Calculated properties

Crystal  Space group  System  Theory  Remark  Result
TaMn2Pt9  P4/mmm, tetragonal  (001) slab  r²SCAN  -  surface energy σ 2.11 J/m2
Ga4SnSb2Se  I-4, tetragonal  -  r²SCAN  -  computed Eg 0.12 eV
BaAg3In3  Pmmn  -  r²SCAN  -  volumetric mass density 7.75 g/cm^3; signed distance to the hull of all other phases (positive above) 26 meV/atom; crystal binding energy relative to isolated atoms 2.86 eV per atom; N(EF) 0.36 per eV per atom
Ga3SiCN3  Pm, monoclinic  -  HSE06+D3  -  atomic volume 10.8 Å^3/atom
CuCd6  Cmcm  -  r²SCAN  -  shear modulus μ 19 GPa; elastic modulus 52 GPa
Sc5BSe4  C2/m, monoclinic  -  r²SCAN  -  shear modulus μ 59 GPa; elastic modulus 144 GPa
NaBa4Ga2B8O18Br3  P4_2nm, tetragonal  -  r2SCAN+U, at the ground state's structure  -  estimated EC − E_5d(Ce³⁺) 1.40 eV
Pt5Ge  Cmmm  -  r²SCAN  -  atomic volume 15.2 Å^3/atom
tribarium silicate (Ba3SiO5)  I4/mcm, tetragonal  -  r2SCAN (on a learned potential's structures, which DFT didn't relax again where its forces were small, with any size correction from that potential's own relaxations)  -  migration energy Em for 3D diffusion of H_i 1.154 eV
PbCd2Cl6  P-31m, trigonal  -  r2SCAN+rVV10  -  volumetric mass density 4.42 g/cm^3; signed distance to the hull of all other phases (positive above) 25 meV/atom; crystal binding energy relative to isolated atoms 2.93 eV per atom
Sr3Bi2Se6  R-3m  -  r²SCAN  -  atomic volume 30.6 Å^3/atom
Sc2Pd3Sn  P-3m1, trigonal  neutral missing Pd atom  r²SCAN  -  vacancy-induced change in total magnetic moment 0.00 Bohr magnetons
Nb4As3  Cmcm, orthorhombic  -  GGA-PBEsol  -  shear modulus μ 86 GPa; elastic modulus 223 GPa
AuIn3P2Te2  P-4m2  -  r2SCAN+rVV10  -  shear modulus μ 21 GPa; elastic modulus 56 GPa
Sc7TaB24O48  P1, triclinic  -  HSE  -  computed Eg 1.95 eV
TiW31  Fm-3m  (211) surface  r²SCAN  -  surface energy σ 3.73 J/m2
foordite tin niobate  -  -  a search for surface states (r2SCAN)  -  computed extension of empty surface states into the gap from the conduction band edge 0.00 eV; computed extension of filled surface states into the gap from the valence band edge 0.00 eV; computed energy range of the band gap covered by surface states 0.00 eV
Hf3Sn2  P4/mbm  (301) surface  r²SCAN  -  work function φ 4.16 eV
Tl2LaAg2Te4  C2/m  -  r2SCAN+rVV10  -  magnetic moment per atom 0.00 μ_B/atom
BaZn2O3  Immm  -  r²SCAN  -  formation energy -2.00 eV per atom
lithium beryllium silicate (Li2BeSiO4)  Pc, monoclinic  -  r2SCAN+rVV10  -  splitting between the lowest and next conduction bands at the conduction band minimum 2.67 eV; smallest energy separation to the next band among states near the valence band maximum 0.00 eV; mh* along the lightest direction 1.89 m_e; maximum eigenvalue of the hole effective-mass tensor 7.59 m_e; splitting between the spin-up and spin-down valence band maxima 0.00 eV; energy separation between the highest and second-highest valence bands at the VBM k-point 0.08 eV
AlAsSe3  P2_1, monoclinic  -  r2SCAN+rVV10  -  formation energy -0.52 eV per atom
Ag2CdSnSe2S2  C2, monoclinic  (100) slab  r²SCAN  -  ionization potential (IP) 5.43 eV
Ga16AsN15  Im-3m, cubic  (211) slab  r²SCAN  perhaps lowered by a distortion  surface energy σ 0.78 J/m2
Pd2In  Pnma, orthorhombic  (013) slab  r²SCAN  -  surface energy σ 1.22 J/m2
Sr2Pd6Ge  C2/m, monoclinic  (100) slab  r²SCAN  -  surface energy σ 1.04 J/m2
half-Heusler MgPdSb  F-43m  (110) surface  r2SCAN+rVV10  -  work function φ 4.50 eV
RbCrF6  R-3  (11-20) surface  HSE06, as a correction to r2SCAN+rVV10  -  IP (HSE06) 10.22 eV; electron affinity χ of the lowest-energy surface calculated with HSE06 7.28 eV
BaSn3O4  P2_1/c, monoclinic  -  r2SCAN+rVV10  -  atomic volume 20.7 Å^3/atom
AlCr2S4  Fd-3m, cubic  -  r²SCAN  -  formation energy -1.08 eV per atom
CaLaMgTaO6  P2_1, monoclinic  (001) slab, against: GaAs  band alignment (HSE06, as a correction to r2SCAN+rVV10)  from the mean of two faces 0.7 eV apart; about 1.1 eV less on a face of like energy  ΔEc relative to GaAs (HSE06, most stable surface) 3.35 eV
RbLiMoO4  Cc  (31-1) surface  r2SCAN+rVV10  -  surface energy σ 0.44 J/m2